Compound, Case, Method, Result
tetragonal (P42/nmc) HfO2 with Mg on 3.12% of the cation sites and Ta on 6.25% of the cation sites, "stress-free, one quasi-random Hf29Ta2MgO64 cell", r²SCAN+rVV10, ECN(Ta) 5.2; average bond length of Ta 1.975 angstrom; ECN(Hf) 6.5; average bond length of Hf 2.131 angstrom; ECN(Mg) 5.5; average bond length of Mg 2.100 angstrom
polar Pca2₁ Hf0.5Zr0.5O2 with cation-site fractions of 6.25% La and 6.25% Ta, "Hf14Zr14La2Ta2O64 SQS supercell, one configuration, matched to the polar phase's (001) plane at +2% biaxial strain, own lowest-energy orientation", r²SCAN+rVV10, ECN(Ta) 6.1; average bond length of Ta 2.036 angstrom; ECN(O) 3.2; average bond length of O 2.142 angstrom